Computed values

Ru(0001) (clean), band of the C-O stretch of O bonded to C and Ru (2 modes per cell) at the reacting site after the step W(CO)5* → W(CO)4* + CO* (earlier: W(CO)6 dissociates at its bond to CO), 1.0 nm² cell | r²SCAN+rVV10 (remark: the product may have lower forms) | mean bond distance of the stretching bonds 1.227 angstrom | bond-parallel Cartesian force constant k_∥ between the two bonded atoms 53.5 eV/Å²
non-crystalline In–Ga–Zn oxide with [In]:[Ga]:[Zn] = 3:1:1, O atom (bonded to 3 In and 1 Zn; 3.64 Å from the defect) at interstitial H (charge -1; as H on metal; nearest metals In at 1.8 Å, In at 2.2 Å, In at 2.8 Å, Ga at 3.6 Å and In at 3.6 Å) | LAK on r²SCAN geometries (remark: such values missed their lab check; a learned potential made the glass; the structure isn't a minimum in HSE06; usually not the lowest form at this charge; includes a lasting rearrangement of the glass) | C_Q(¹⁷O) 3.53 MHz
vapor-phase conversion of BHBr2 and SiH4 into BH2Br and SiH3Br by exchange of ligands | transition-state theory with Eckart tunneling on ωB97M-V//ωB97X-D3(BJ) (remark: not checked against measurements) | log₁₀[k_∞(100 °C)/(cm³ molec⁻¹ s⁻¹)] -23.3 | log₁₀[k_∞(200 °C)/(cm³ molec⁻¹ s⁻¹)] -21.1 | log₁₀[k_∞(300 °C)/(cm³ molec⁻¹ s⁻¹)] -19.7 | log₁₀[k_∞(400 °C)/(cm³ molec⁻¹ s⁻¹)] -18.7
inward migration of S at Al-terminated γ-TiAl(110), indices of the four-atom cell, 1.5 S atoms/nm², from its most stable site on the surface to that up to 2.15 Å deep | RPBE + harmonic transition-state theory on rescaled rev-vdW-DF2 geometries and vibrations (remark: not checked against measurements; the saddle leads to a state with a displaced host atom) | common logarithm of the first-order rate constant (s⁻¹) at 200 °C -20.1 | common logarithm of the first-order rate constant (s⁻¹) at 300 °C -14.4 | common logarithm of the first-order rate constant (s⁻¹) at 400 °C -10.4
copper (100) surface, bare before adsorption, with 11.8 × 10¹⁴ F atoms/cm² adsorbed, removal of one surface atom as Cu(g), 1.01 nm² cell | rev-vdW-DF2//r²SCAN+rVV10 (remark: not checked against measurements; a rebuilt layer, which a real surface needn't reach; an upper bound) | minimum removal energy over the sites sampled, any ligands coming from the surface 3.73 eV
H:Si0.5Ge0.5(100)-(2×1) with both atoms of every dimer singly H-terminated, B atom (in BCl2; bonded to 2 Cl, and to Si of the surface) of the adsorbed product of the step Si-H* + BCl3 → Si-BCl2* + HCl, coverage 0.82 per nm² | r²SCAN ΔSCF on r²SCAN+rVV10 geometries (remark: not checked against measurements; one random arrangement of the alloy; the product may have lower forms; less sure, as electrons probably drifted into a level that the hole pulls down) | B 1s binding energy shift relative to B bonded to 3 Cl in gas-phase BCl3 -4.36 eV | electronic relaxation part of the boron 1s XPS shift, referenced to B attached to 3 Cl in BCl3 vapour -2.94 eV
β-Si3N4(0001) with a mixed termination of 6.0 OH nm⁻² and 6.0 NH nm⁻², etch step (*N)2SiF2 + HF(g) → (*N)SiF3 + *NH (HF breaking the Si-N back bond; once the site has reacted with 1 HF; the site also has a dative bond to *NH2), 1.50 nm² cell | RPBE//r²SCAN+rVV10 (remark: r2SCAN+rVV10 missed its lab check on barriers; the saddle covers only part of the step; the surface is metastable, as it has a lower form) | E_act (adsorbed reactants → TS) 0.97 eV | relative TS energy (separated reactants = 0) 0.59 eV | reverse barrier height 0.62 eV
P-4m2 GaAlAs2 doped with 1.4×10²¹ cm⁻³ S (6.25% of the As sites), ordered alloy, periodic array of neutral dopants, at the undoped r2SCAN lattice, no spin-orbit coupling | HSE06 on r²SCAN geometries (remark: not checked against measurements) | E_F − E_C (rigid-band approximation, undoped host at the same electron concentration) 0.515 eV | rigid-band density of states at the Fermi level of the undoped host at the same electron concentration 7e+21 per eV per cm³
Zr2Al2O7 in the amorphous state, reaction Al-O + HCl → Al-Cl + H-O of one molecule with one Al-O bond, mean over 3 typical bonds | rev-vdW-DF2 on r²SCAN+rVV10 geometries (remark: the same calculation in r2SCAN+rVV10 missed its lab check on reaction energies; a learned potential made the glass; the search is unsure in glasses with a metal; many such bonds gave no path; at some sites the attacked bond doesn't fully break; at some sites it includes a lasting rearrangement of the glass) | reaction energy ΔE referenced to the isolated molecule and the bare glass, negative if favorable 1.91 eV
antiferrodistortive SrTiO3, technetium atom occupying a titanium lattice site (TcTi), charge 0, spin 3/2, about C1 symmetry, nucleus: Ti with 6 O at 1.88 to 2.05 Å, 3.9 Å from the atom with the most spin, mean of 3 alike | r²SCAN on HSE06 geometries (remark: not checked against measurements; some of the distortion may be the host's own) | nuclear quadrupole coupling constant C_Q of ⁴⁷Ti 3.11 MHz
HfSiO4 (I41/amd), Ti on Hf's site, charge -1, spin 1/2, about D2d symmetry, nucleus: O with 1 Si at 1.63 Å and 2 Hf at 2.11 to 2.25 Å, 4.35 Å from the atom with the most spin, mean of 8 alike | PBEsol on HSE06 geometries | a_iso(¹⁷O) -0.68 MHz | ¹⁷O anisotropic hfi parameter (A∥ − a)/2 -0.16 MHz | N↑ − N↓ in the atom's Voronoi cell 0.001 electrons
product complex (PC) for the silylation InF3(g) + Si2Cl6(g) → In(SiCl3)F2(g) + SiCl3F(g), singlet | PW6B95-D3(BJ)//ωB97X-D3(BJ) (remark: not checked against measurements) | H(298 K) − ΣH(free reactants, 298 K) -182.0 kJ mol⁻¹
breaking of the Ge-Si bond in a cluster model of SiGe, GeH2(SiH3)-SiH3, on reaction with F⁻ in the aqueous phase, 4 further explicit waters, etchant at 1 mol/L, an alternative to the lowest path found, direct path with no adduct | ωB97M-V/SMD//B3LYP-D4 (remark: this method missed its lab check; rough, as a constrained structure stands in for a saddle; ωB97M-V's barriers for Ge and SiGe are far above those from measured etch rates) | largest free energy barrier at 25 °C measured from the reactants or any preceding minimum 177.0 kJ mol⁻¹
a-In-Zn-O (cation ratio In:Zn = 5:1), O atom (bonded to 4 In; 3.44 Å from the defect) at interstitial H (charge -1; as a hydroxyl; nearest metals Zn at 2.6 Å, In at 2.6 Å, In at 2.7 Å, In at 2.8 Å and In at 2.8 Å) | r²SCAN (remark: such values missed their lab check; a learned potential made the glass; it may ionize in a larger cell; metals trap two of the electrons, and in HSE06 such forms are almost never as stable as charge +1; includes a lasting rearrangement of the glass) | C_Q(¹⁷O) -4.06 MHz | asymmetry η_Q of the quadrupole coupling tensor 0.40
wurtzite AlN with 8.33% Li and 8.33% V on the cation sublattice, stress-free, one quasi-random Al40Li4V4N48 cell, uniform polarization reversal through the layered hexagonal structure | DFT-LDA (remark: not checked against measurements; a structure has almost no gap, so the k-mesh may be too coarse) | polarisation switching barrier 53.6 meV per formula unit | end-point energy difference of the switching path (final minus initial) at fixed dopant arrangement -7.9 meV per formula unit
N1 Ta1 (P-6m2), interstitial vanadium diffusion | r²SCAN | QTAIM (Bader) net atomic charge of V at the saddle point 0.75 e | V magnetic moment at the saddle point 0 Bohr magnetons | relaxation volume at the saddle point 20.5 Å^3 | d_min(V-N) at the TS 1.70 angstrom | d_min(V-Ta) at the TS 2.15 angstrom
cubic diamond (C), substitutional palladium atom (PdC), net spin 3 μB at charge -1 and 2 μB at charge -2 | HSE | ΔQ in the one-dimensional configuration coordinate diagram (-1/-2) 1.24 amu^½ Å | max. atomic displacement, -1/-2 0.10 angstrom
bare anatase TiO2(101), ordered monolayer of the phosphonic acid C11H23O3P (R-PO(OH)2 → RPO3H* + H*, R = undec-10-enyl, H* on a surface anion), 5.17 molecules per nm², 2 per cell | rev-vdW-DF2 (remark: this kind of calculation missed its lab check; such tilts were far too large; protons moved, so the layer isn't quite the equation's product) | mean tilt angle θ of the tails relative to the surface normal 20.5 deg
solid Ti(C13H21)2H (C13H21 has SMILES Cc1c(C)c(C)[c-](C(C)(C)C)c1C), molecular crystal, space group P-1, 4 formula units per primitive cell, an ordered model of a disordered crystal | rev-vdW-DF2 | mean bond length ⟨d(Ti–C)⟩ 2.363 angstrom | nearest C–H distance between neighboring molecules 2.51 angstrom | closest intermolecular H···H contact 2.08 angstrom | closest intermolecular C···C contact 3.49 angstrom
α-quartz SiO2(0001) with a geminal silanol density of 9.7 nm⁻², Si atom (bonded to 2 F, and to O of the surface) of intact adsorbed SiF2, coverage 0.70 per nm² | HSE06 ΔSCF on r²SCAN+rVV10 geometries (remark: not checked against measurements) | Si 2p3/2 binding energy shift relative to Si bonded to 2 F in gas-phase SiF2 -2.18 eV
m-ZrO2, iridium atom occupying a zirconium lattice site (IrZr), net spin 1 μB at charge -4 and 0 μB at charge -5 | HISS (remark: it has rearranged away from the named sites; one charge is never the lowest (negative U); such values missed their lab check) | Franck–Condon shift d_FC in charge state -4, from the geometry of charge state -5 1.10 eV | dimensionless Huang–Rhys coupling constant S for the defect relaxing in charge state -4 from its charge -5 geometry 36 | effective phonon energy ħΩ in charge state -4, along the -4/-5 configuration coordinate 25 meV | Franck–Condon shift d_FC in charge state -5, from the geometry of charge state -4 1.04 eV | dimensionless Huang–Rhys coupling constant S for the defect relaxing in charge state -5 from its charge -4 geometry 34 | effective phonon energy ħΩ in charge state -5, along the -4/-5 configuration coordinate 25 meV
B2 Hf1 (P6/mmm), solute Mg atoms, rich limits set by the pure elements or spontaneous vacancies, ignoring other compounds | optB86b-vdW on r²SCAN geometries (remark: not checked against measurements; may not be converged with the cell's size; this route is in doubt) | equilibrium interstitial diffusion activation energy Q in the Hf-rich limit, measured from its lowest-energy site 10.87 eV | equilibrium interstitial diffusion activation energy Q in the B-rich limit, measured from its lowest-energy site 14.00 eV
unpassivated InP(110) surface, etch step *In + *PH2 + HF(g) → *In-F + PH3(g) (HF turning PH2 into PH3; once the site has reacted with 2 HF), 1.47 nm² cell | r²SCAN+rVV10 (remark: not checked against measurements; other bonds change too) | overall reaction energy at the best site identified (reactants and products both separated) -0.16 eV
As1 Ga1, complex of a beryllium atom occupying a gallium lattice site and a sulfur atom occupying an arsenic lattice site (BeGa–SAs), charge 0, C3v symmetry, atom: the defect's Be, with 1 S and 3 As as neighbours | r²SCAN | on-site force constant along the stiffest axis (all other atoms fixed) 6.96 eV/Å² | second-largest eigenvalue of the single-atom Hessian (all other atoms frozen) 6.95 eV/Å² | lowest eigenvalue of the single-atom Hessian (all other atoms frozen) 3.94 eV/Å²